Calculated properties

| Crystal | System | Functional | Remark | Result |
|---|---|---|---|---|
| a-Al₂O₃ (7.2 OH/nm²) | reaction O-[C3H9Si]* + MoO2(acac)2 → O-MoO(acac)2(O[C3H9Si])* (MoO2(acac)2 = bis(acetylacetonato)dioxomolybdenum) at a full inhibitor layer of (dimethylamino)trimethylsilane (bound by SiMe3(NMe2) + H* → SiC3H9* + C2H7N; 2.7 per nm²), supercell area of 1.11 nm² | ωB97M-V//r2SCAN+rVV10 | not checked against measurements; one patch of a glass that a learned potential made; the slab has a lower form | ETS relative to the separated reactants 0.86 eV; Ea from the adsorbed state 1.85 eV; ΔEr for forming the adsorbed products from the non-interacting reactants 0.18 eV |
| amorphous WO3 with 4.1 OH per nm² (a model of tungsten's native oxide) | reaction O-H* + MoO2Cl2 → O-MoO2Cl* + HCl at a full inhibitor layer of trimethoxy(propyl)silane (bound by Si(nPr)(OMe)3 + H* → SiC5H13O2* + CH4O; 2.0 per nm²), 1.46 nm² cell | ωB97M-V//r2SCAN+rVV10 | not checked against measurements; from a constrained structure, not a true saddle; one patch of a glass that a learned potential made | ETS relative to the separated reactants 0.33 eV; Ea from the adsorbed state 1.07 eV; shift of the transition-state energy by the inhibitor, inhibited less uninhibited surface, each at its best site 0.54 eV |
| native oxide of molybdenum, modeled as amorphous MoO₃ with 4.1 OH per nm² | MoCl5 adsorbed on a full inhibitor layer of pyridine (bound by pyridine → C5H4N* + H*; 2.0 per nm²), supercell area of 1.46 nm² | optB88-vdW//r2SCAN+rVV10 | not checked against measurements; includes a rearrangement of the surface; its electronic state is in doubt; one patch of a glass that a learned potential made | energy of molecular adsorption, with negative values meaning bound -2.17 eV |
| bare cubic TaN(100), distorted | ethanol adsorbed, 1.54 nm² cell, gas at 10 Pa | transition-state theory on rev-vdW-DF2//r2SCAN+rVV10 | not checked against measurements; a structure isn't fully relaxed; its electronic state is in doubt; the ideal slab's distortion is peculiar to this cell | log₁₀ of the equilibrium fractional surface coverage of the undissociated molecule at 250 °C, reactions excluded -2.9 |
| bare W(110) | reaction C8H20NSi* → CH2* + C7H18NSi* at a full inhibitor layer of (tert-butyl)(dimethylamino)dimethylsilane (bound by SiMe2(tBu)(NMe2) → SiC8H20N* + ½ H2; 2.0 per nm²), 1.48 nm² cell | transition-state theory on rev-vdW-DF2//r2SCAN+rVV10 | r2SCAN+rVV10 missed its lab check on layers' densities and losses; faster ways of decomposing weren't searched; the product can fall back, so it assumes a further step that takes 1 s; the products may lie far above their lowest places; with estimated vibrations | log10(r_net / s⁻¹) per site at 150 °C, competing reactions neglected 1.2; log10(r_net / s⁻¹) per site at 250 °C, competing reactions neglected 0.9; log10(r_net / s⁻¹) per site at 350 °C, competing reactions neglected 0.7; log10(r_net / s⁻¹) per site at 450 °C, competing reactions neglected 0.5 |
| bare Cu(111) slab | reaction Ta(NtBu)(NMe2)3 → C10H26N4Ta* + H* (by C-H scission; Ta(NtBu)(NMe2)3 = (tert-butylimido)tris(dimethylamido)tantalum) at a full inhibitor layer of butanethiol (bound by BuSH → C4H9S* + ½ H2; 6.1 per nm²), 1.48 nm² slab cell, gas phase at 10 Pa | transition-state theory on r2SCAN+rVV10 | not checked against measurements; a surface atom is drawn up, over an unknown barrier; from a constrained structure, not a true saddle; with estimated vibrations | log10(ν / s⁻¹) of the reaction out of the adsorbed state at 250 °C 11.1; base-10 logarithm of the unimolecular rate constant from the adsorbed state in s⁻¹ at 250 °C -26.4 |
| a-HfO₂ (6.7 OH/nm²) | tris(cyclopentadienyl)lanthanum adsorbed on a full inhibitor layer of aniline (bound by aniline + OH* → C6H6N* + H2O; 4.2 per nm²), less one molecule per cell,, supercell area of 1.19 nm² | optB88-vdW//r2SCAN+rVV10 | not checked against measurements; one patch of a glass that a learned potential made | energy of molecular adsorption, with negative values meaning bound -1.34 eV |
| bare TiN(100) | reaction 4 PC8H18O3* → P2C16H34O5* + PC8H19O3* + PC8H17O3* + H2O* at a full inhibitor layer of octylphosphonic acid (bound by OctPO3H2 → PC8H18O3* + ½ H2; 5.0 per nm²), 1.78 nm² cell | optB88-vdW//r2SCAN+rVV10 | r2SCAN+rVV10 missed its lab check on layers' densities and losses; a higher saddle may lie on the way; other bonds change too; the saddle may be that of another motion | activation barrier 1.75 eV |